Crystal  Symmetry  Method  Theoretical E$_{gap}$ [eV]
AgBSTe  Cc, monoclinic  r2SCAN meta-GGA  1.40